Computed values

h-BN, pair made of a N vacancy defect and Si replacing B (VN–SiB), at the measured lattice, charge -1, spin 1/2, about C2 symmetry, nucleus: N with 3 B at 1.40 to 1.44 Å, 2.76 Å from the atom with the most spin, mean of 2 alike | r2SCAN on HSE06 geometries (remark: in a test radical the isotropic part was over 25% off the all-electron value) | ¹⁴N Fermi contact hyperfine constant 4.53 MHz | ¹⁴N dipolar HFCC A_dip (A∥ = A_iso + 2A_dip) 1.50 MHz
hexagonal GaN, pair made of B replacing Ga and Al replacing Ga (BGa–AlGa), charge +1, spin 1/2, about Cs symmetry, nucleus: N with 1 Al at 1.89 Å and 3 Ga at 1.95 to 1.96 Å, 2.89 Å from the atom with the most spin | HSE06 | ¹⁴N Fermi contact hyperfine constant 4.45 MHz | ¹⁴N dipolar HFCC A_dip (A∥ = A_iso + 2A_dip) 2.40 MHz | quadrupolar coupling constant C_Q for nitrogen-14 -0.78 MHz | asymmetry of the EFG tensor 0.17 | net spin within the atom's Voronoi cell 0.041 electrons | spin-up minus spin-down s occupation in the atom's PAW sphere 0.002 electrons
beta-Si3N4, pair made of a Si-on-N antisite defect and Ge replacing Si (SiN–GeSi), charge +2, spin 1/2, on the N site with 3 Si at a mean 1.74 Å, about Cs symmetry, nucleus: N with 3 Si at 1.73 to 1.74 Å, 3.32 Å from the atom with the most spin, mean of 2 alike | HSE06 | ¹⁴N Fermi contact hyperfine constant 12.8 MHz | ¹⁴N dipolar HFCC A_dip (A∥ = A_iso + 2A_dip) 1.75 MHz | quadrupolar coupling constant C_Q for nitrogen-14 -2.34 MHz | asymmetry of the EFG tensor 0.02 | net spin within the atom's Voronoi cell 0.036 electrons | spin-up minus spin-down s occupation in the atom's PAW sphere 0.004 electrons
wurtzite AlN (P63mc, hexagonal), pair made of Zr replacing Al and Hf replacing Al (ZrAl–HfAl), charge -1, spin 1/2, about Cs symmetry, nucleus: N with 3 Al at 1.87 to 1.88 Å, 1 Hf at 2.14 Å and 1 Zr at 2.67 Å, 2.67 Å from the atom with the most spin | PBEsol on HSE06 geometries | ¹⁴N Fermi contact hyperfine constant -0.32 MHz | ¹⁴N dipolar HFCC A_dip (A∥ = A_iso + 2A_dip) 1.53 MHz | quadrupolar coupling constant C_Q for nitrogen-14 -1.02 MHz | net spin within the atom's Voronoi cell 0.048 electrons